First-principles data

Mg2Cd2TeSe3 (Cm)
functional: PET-OMAD-S (machine-learned potential)
bulk modulus B_0: 45 GPa

In3AlP2Sb2 (C2)
functional: PET-MAD-S 1.6+D3(BJ) (machine-learned potential)
bulk modulus B_0: 57 GPa